DFT results

Calculations on FeNiSi in Cmcm with PBE (remark: not the ground state; doubtful: it includes the strain energy of another functional's geometry) yield a ΔE_mix vs. I4/mmm Fe2Si and I4/mmm Ni2Si of 59.40 meV/atom.